Computed values

Calculations on positive charge carriers (holes) in AuGa5Te8 (space group C2) with r²SCAN with spin–orbit coupling (remark: The undoped crystal's own electrons and holes change the coefficient by 10 μV/K or more up to 10¹⁸ per cm³ at 300 K, up to 10¹⁹ at 600 K and up to 10²⁰ at 900 K, and the second set's often at heavier doping and lower temperature too. Those values, of which some even have their sign reversed, hang on the gap, and on giving electrons and holes the same relaxation time. r2SCAN usually makes a gap too narrow. HSE06 gives these bands a gap of 0.44 eV) yield a max. power factor/τ (T = 300 K) of 7.2 ×10¹⁰ W/(m K² s), a max. power factor/τ (T = 600 K) of 19 ×10¹⁰ W/(m K² s) and a max. power factor/τ (T = 900 K) of 26 ×10¹⁰ W/(m K² s).

With HSE06 with spin–orbit coupling, we obtain for n-type carriers in calcium zirconate (space group Cmcm) a peak relaxation-time-normalized power factor at 600 K with S at least 100 μV K⁻¹ in absolute value of 14 ×10¹⁰ W/(m K² s) and a peak relaxation-time-normalized power factor at 900 K with S at least 100 μV K⁻¹ in absolute value of 34 ×10¹⁰ W/(m K² s).

Calculations on positive charge carriers (holes) in Ba4Nb2O9 (space group P-3m1) with HSE06 with spin–orbit coupling yield a max. power factor/τ (T = 300 K) of 18 ×10¹⁰ W/(m K² s), a max. power factor/τ (T = 600 K) of 30 ×10¹⁰ W/(m K² s) and a max. power factor/τ (T = 900 K) of 35 ×10¹⁰ W/(m K² s).

With r²SCAN with spin–orbit coupling, we obtain for positive charge carriers (holes) in Ba2MgB2S6 (space group C2/m) a max. power factor/τ (T = 300 K) of 12 ×10¹⁰ W/(m K² s), a max. power factor/τ (T = 600 K) of 28 ×10¹⁰ W/(m K² s) and a max. power factor/τ (T = 900 K) of 42 ×10¹⁰ W/(m K² s).

With r²SCAN with spin–orbit coupling, we obtain for positive charge carriers (holes) in Sb2O2(SO4) (space group P21212) a max. power factor/τ (T = 300 K) of 17 ×10¹⁰ W/(m K² s), a max. power factor/τ (T = 600 K) of 30 ×10¹⁰ W/(m K² s) and a max. power factor/τ (T = 900 K) of 36 ×10¹⁰ W/(m K² s).

Calculations on holes in BaBi2O5 (space group Cmcm) with HSE06 with spin–orbit coupling yield a max. power factor/τ (T = 300 K) of 11 ×10¹⁰ W/(m K² s), a max. power factor/τ (T = 600 K) of 27 ×10¹⁰ W/(m K² s) and a max. power factor/τ (T = 900 K) of 40 ×10¹⁰ W/(m K² s).

Calculations on n-type carriers in PbVO3Cl (space group Pnma) with HSE06 with spin–orbit coupling yield a max. power factor/τ (T = 300 K) of 9.7 ×10¹⁰ W/(m K² s), a max. power factor/τ (T = 600 K) of 13 ×10¹⁰ W/(m K² s) and a max. power factor/τ (T = 900 K) of 12 ×10¹⁰ W/(m K² s).

With HSE06 with spin–orbit coupling, we obtain for positive charge carriers (holes) in YCuHfS4 (space group Imma) a max. power factor/τ (T = 300 K) of 8.5 ×10¹⁰ W/(m K² s), a max. power factor/τ (T = 600 K) of 27 ×10¹⁰ W/(m K² s) and a max. power factor/τ (T = 900 K) of 45 ×10¹⁰ W/(m K² s).

With HSE06 with spin–orbit coupling, we obtain for positive charge carriers (holes) in BiWSbO6 (space group C2) a max. power factor/τ (T = 300 K) of 9.6 ×10¹⁰ W/(m K² s), a max. power factor/τ (T = 600 K) of 15 ×10¹⁰ W/(m K² s) and a max. power factor/τ (T = 900 K) of 18 ×10¹⁰ W/(m K² s).

Calculations on positive charge carriers (holes) in Zn3SeS2 (space group Cc) with HSE06 with spin–orbit coupling yield a max. power factor/τ (T = 300 K) of 11 ×10¹⁰ W/(m K² s), a max. power factor/τ (T = 600 K) of 37 ×10¹⁰ W/(m K² s) and a max. power factor/τ (T = 900 K) of 64 ×10¹⁰ W/(m K² s).

With r²SCAN with spin–orbit coupling, we obtain for positive charge carriers (holes) in scheelite-type CaZnF4 (remark: The holes are so heavy that they may hop rather than move in bands, which the calculation assumes) a max. power factor/τ (T = 300 K) of 15 ×10¹⁰ W/(m K² s), a max. power factor/τ (T = 600 K) of 13 ×10¹⁰ W/(m K² s) and a max. power factor/τ (T = 900 K) of 11 ×10¹⁰ W/(m K² s).

Calculations on positive charge carriers (holes) in AgCd2GaSe4 (space group I-42m) with r²SCAN with spin–orbit coupling (remark: The undoped crystal's own electrons and holes change the coefficient by 10 μV/K or more up to 10¹⁸ per cm³ at 900 K, and the second set's often at heavier doping and lower temperature too. Those values hang on the gap, and on giving electrons and holes the same relaxation time. r2SCAN usually makes a gap too narrow. HSE06 gives these bands a gap of 1.39 eV) yield a max. power factor/τ (T = 300 K) of 9.0 ×10¹⁰ W/(m K² s), a max. power factor/τ (T = 600 K) of 26 ×10¹⁰ W/(m K² s) and a max. power factor/τ (T = 900 K) of 40 ×10¹⁰ W/(m K² s).

Calculations on positive charge carriers (holes) in ordered In0.5Al0.5P (space group I-42d) with r²SCAN with spin–orbit coupling yield a max. power factor/τ (T = 300 K) of 17 ×10¹⁰ W/(m K² s), a max. power factor/τ (T = 600 K) of 50 ×10¹⁰ W/(m K² s) and a max. power factor/τ (T = 900 K) of 87 ×10¹⁰ W/(m K² s).

With HSE06 with spin–orbit coupling, we obtain for n-type carriers in Sr2VN3 (space group Cmce) a max. power factor/τ (T = 300 K) of 6.3 ×10¹⁰ W/(m K² s), a max. power factor/τ (T = 600 K) of 16 ×10¹⁰ W/(m K² s) and a max. power factor/τ (T = 900 K) of 24 ×10¹⁰ W/(m K² s).

Calculations on positive charge carriers (holes) in MgAgAs-type ScAuSn with r²SCAN with spin–orbit coupling (remark: The undoped crystal's own electrons and holes change the coefficient by 10 μV/K or more up to 10¹⁹ per cm³ at 300 K, up to 10²⁰ at 600 K and up to 10²⁰ at 900 K, and the second set's often at heavier doping and lower temperature too. Those values, of which some even have their sign reversed, hang on the gap, and on giving electrons and holes the same relaxation time. r2SCAN usually makes a gap too narrow. HSE06 gives these bands a gap of 0.17 eV) yield a peak relaxation-time-normalized power factor at 900 K with S at least 100 μV K⁻¹ in absolute value of 32 ×10¹⁰ W/(m K² s).

With HSE06 with spin–orbit coupling, we obtain for holes in β-ZnP2 (space group P21/c) a max. power factor/τ (T = 300 K) of 9.6 ×10¹⁰ W/(m K² s), a max. power factor/τ (T = 600 K) of 23 ×10¹⁰ W/(m K² s) and a max. power factor/τ (T = 900 K) of 38 ×10¹⁰ W/(m K² s).

With HSE06 with spin–orbit coupling, we obtain for n-type carriers in Ag3Sc3TiS8 (space group R-3m) a max. power factor/τ (T = 300 K) of 28 ×10¹⁰ W/(m K² s), a max. power factor/τ (T = 600 K) of 44 ×10¹⁰ W/(m K² s) and a max. power factor/τ (T = 900 K) of 47 ×10¹⁰ W/(m K² s).

Calculations on electrons in Na3BiO4 (space group P2/c) with HSE06 with spin–orbit coupling yield a max. power factor/τ (T = 300 K) of 2.6 ×10¹⁰ W/(m K² s), a max. power factor/τ (T = 600 K) of 7.2 ×10¹⁰ W/(m K² s) and a max. power factor/τ (T = 900 K) of 13 ×10¹⁰ W/(m K² s).

Calculations on positive charge carriers (holes) in Na2MgGeO4 (space group Pc) with HSE06 with spin–orbit coupling (remark: The holes are so heavy that they may hop rather than move in bands, which the calculation assumes) yield a max. power factor/τ (T = 300 K) of 12 ×10¹⁰ W/(m K² s), a max. power factor/τ (T = 600 K) of 14 ×10¹⁰ W/(m K² s) and a max. power factor/τ (T = 900 K) of 13 ×10¹⁰ W/(m K² s).

With r²SCAN with spin–orbit coupling, we obtain for positive charge carriers (holes) in Pd3P2Se6S2 (space group P-3m1) (remark: The undoped crystal's own electrons and holes change the coefficient by 10 μV/K or more up to 10¹⁸ per cm³ at 900 K, and the second set's often at heavier doping and lower temperature too. Those values hang on the gap, and on giving electrons and holes the same relaxation time. r2SCAN usually makes a gap too narrow. HSE06 gives these bands a gap of 2.07 eV) a max. power factor/τ (T = 300 K) of 6.6 ×10¹⁰ W/(m K² s), a max. power factor/τ (T = 600 K) of 13 ×10¹⁰ W/(m K² s) and a max. power factor/τ (T = 900 K) of 16 ×10¹⁰ W/(m K² s).

With HSE06 with spin–orbit coupling, we obtain for positive charge carriers (holes) in ZrGeTe4 (space group Cmc21) a max. power factor/τ (T = 300 K) of 4.8 ×10¹⁰ W/(m K² s), a max. power factor/τ (T = 600 K) of 13 ×10¹⁰ W/(m K² s) and a max. power factor/τ (T = 900 K) of 21 ×10¹⁰ W/(m K² s).

Calculations on holes in MgCdSeS (space group R3m) with HSE06 with spin–orbit coupling yield a max. power factor/τ (T = 300 K) of 5.7 ×10¹⁰ W/(m K² s), a max. power factor/τ (T = 600 K) of 16 ×10¹⁰ W/(m K² s) and a max. power factor/τ (T = 900 K) of 30 ×10¹⁰ W/(m K² s).

With r²SCAN with spin–orbit coupling, we obtain for electrons in MgGa2GeN4 (space group I-42m) a max. power factor/τ (T = 300 K) of 1.9 ×10¹⁰ W/(m K² s), a max. power factor/τ (T = 600 K) of 5.1 ×10¹⁰ W/(m K² s) and a max. power factor/τ (T = 900 K) of 9.2 ×10¹⁰ W/(m K² s).

Calculations on holes in Ag2SnTeS2 (space group Imm2) with HSE06 with spin–orbit coupling yield a peak relaxation-time-normalized power factor at 300 K with S at least 100 μV K⁻¹ in absolute value of 6.4 ×10¹⁰ W/(m K² s).

With r²SCAN with spin–orbit coupling, we obtain for n-type carriers in SrAgScSe3 (space group P21/m) (remark: The undoped crystal's own electrons and holes change the coefficient by 10 μV/K or more up to 10¹⁸ per cm³ at 900 K, and the second set's often at heavier doping and lower temperature too. Those values hang on the gap, and on giving electrons and holes the same relaxation time. r2SCAN usually makes a gap too narrow. HSE06 gives these bands a gap of 1.40 eV) a max. power factor/τ (T = 300 K) of 4.5 ×10¹⁰ W/(m K² s), a max. power factor/τ (T = 600 K) of 11 ×10¹⁰ W/(m K² s) and a max. power factor/τ (T = 900 K) of 17 ×10¹⁰ W/(m K² s).

Calculations on n-type carriers in C6H8BKN4 (space group Cmc21) with r²SCAN with spin–orbit coupling yield a max. power factor/τ (T = 300 K) of 6.2 ×10¹⁰ W/(m K² s), a max. power factor/τ (T = 600 K) of 12 ×10¹⁰ W/(m K² s) and a max. power factor/τ (T = 900 K) of 16 ×10¹⁰ W/(m K² s).

Calculations on positive charge carriers (holes) in BaZrN2 (space group P4/nmm) with HSE06 with spin–orbit coupling yield a max. power factor/τ (T = 300 K) of 25 ×10¹⁰ W/(m K² s), a max. power factor/τ (T = 600 K) of 65 ×10¹⁰ W/(m K² s) and a max. power factor/τ (T = 900 K) of 100 ×10¹⁰ W/(m K² s).

Calculations on positive charge carriers (holes) in copper(I) vanadate (space group I-42m) with r²SCAN with spin–orbit coupling (remark: The undoped crystal's own electrons and holes change the coefficient by 10 μV/K or more up to 10²⁰ per cm³ at 600 K and up to 10²⁰ at 900 K, and the second set's often at heavier doping and lower temperature too. Those values, of which some even have their sign reversed, hang on the gap, and on giving electrons and holes the same relaxation time. r2SCAN usually makes a gap too narrow. HSE06 gives these bands a gap of 1.79 eV) yield a max. power factor/τ (T = 300 K) of 19 ×10¹⁰ W/(m K² s), a max. power factor/τ (T = 600 K) of 25 ×10¹⁰ W/(m K² s) and a max. power factor/τ (T = 900 K) of 23 ×10¹⁰ W/(m K² s).

Calculations on positive charge carriers (holes) in wurtzite-derived Mg2PN3 with HSE06 with spin–orbit coupling yield a max. power factor/τ (T = 300 K) of 12 ×10¹⁰ W/(m K² s), a max. power factor/τ (T = 600 K) of 35 ×10¹⁰ W/(m K² s) and a max. power factor/τ (T = 900 K) of 61 ×10¹⁰ W/(m K² s).

Calculations on holes in SrCu2O2 (space group I41/amd) with r²SCAN with spin–orbit coupling yield a max. power factor/τ (T = 300 K) of 7.9 ×10¹⁰ W/(m K² s), a max. power factor/τ (T = 600 K) of 11 ×10¹⁰ W/(m K² s) and a max. power factor/τ (T = 900 K) of 12 ×10¹⁰ W/(m K² s).

Calculations on n-type carriers in BaAg2SiSeS3 (space group P1) with HSE06 with spin–orbit coupling yield a peak relaxation-time-normalized power factor at 300 K with S at least 100 μV K⁻¹ in absolute value of 2.2 ×10¹⁰ W/(m K² s), a peak relaxation-time-normalized power factor at 600 K with S at least 100 μV K⁻¹ in absolute value of 7.1 ×10¹⁰ W/(m K² s) and a peak relaxation-time-normalized power factor at 900 K with S at least 100 μV K⁻¹ in absolute value of 16 ×10¹⁰ W/(m K² s).

Calculations on n-type carriers in Ba2MgBi2 (space group Cmc21) with HSE06 with spin–orbit coupling yield a peak relaxation-time-normalized power factor at 300 K with S at least 100 μV K⁻¹ in absolute value of 3.3 ×10¹⁰ W/(m K² s).